r²SCAN gives θ-CuAl₂ (211) twin boundary with Ag replacing Al (GB solute coverage = 1.36 atoms nm⁻²) (remark: may include another fault beside the boundary) a shortest silver-aluminum distance of 2.58 angstrom, a shortest silver-copper distance of 2.61 angstrom, a QTAIM (Bader) atomic charge of the Ag solute of -1.06 e and an expansion normal to the boundary relative to the clean boundary of 0.03 angstrom.